DFT results

| Compound | Symmetry | Theory | Elastic shear modulus [GPa] | Elastic modulus [GPa] |
|---|---|---|---|---|
| Ti3O5 (trititanium pentaoxide) | C2/m | r2SCAN meta-GGA | 82 | 215 |
| Sc5SiSe5 | C2/m | r2SCAN meta-GGA | 50 | 123 |
| Sc5SiSe4 | I4/m | r2SCAN meta-GGA | 52 | 128 |
| RbUCl6 | R-3 | r2SCAN+rVV10 | 8 | 20 |
| CuIn3As2Se2 | Cmm2 | r2SCAN+rVV10 | 25 | 65 |
| LaAgPb | P6_3mc | r2SCAN meta-GGA | 35 | 88 |
| Ti3NbIn2N2 | P3m1 | DFT-LDA | 97 | 244 |
| half-Heusler MnPtSb | - | r2SCAN meta-GGA | 35 | 96 |
| Zr2TiN3 | Immm | r2SCAN meta-GGA | 162 | 405 |
| monoclinic Y2MoO6 | - | r2SCAN+U | 57 | 149 |
| Ba2GeTe2Se2 | P21/m | r2SCAN+rVV10 | 15 | 38 |
| Ag3BiO3 | I4_1 | r2SCAN meta-GGA | 18 | 50 |
| FeAsO4 | Pnma | r2SCAN+U | 55 | 138 |
| Cu16Hg7RuSi8Te24S8 | Cm | r2SCAN+rVV10 | 25 | 65 |
| Ho2Pd2Pb | Cmmm | r2SCAN meta-GGA | 28 | 76 |
| VNi2Ir | P4/mmm | DFT (PBEsol) | 139 | 357 |
| LaCu3Zn2 | Cmcm | r2SCAN meta-GGA | 30 | 81 |
| CeMoN2 | Pnma | r2SCAN meta-GGA | 129 | 327 |
| GeF2 (germanium(II) fluoride) | P2_12_12_1 | r2SCAN meta-GGA | 7 | 17 |
| MgHf3N4 | Pm-3m | DFT (PBEsol) | 189 | 457 |
| ScPtAl | Pnma | r2SCAN meta-GGA | 36 | 100 |
| Si3P4 | I-42m | r2SCAN meta-GGA | 57 | 135 |
| beta-calcium pentafluoroaluminate | - | r2SCAN meta-GGA | 36 | 93 |
| Ba3SiO5 | I4/mcm | r2SCAN+rVV10 | 43 | 111 |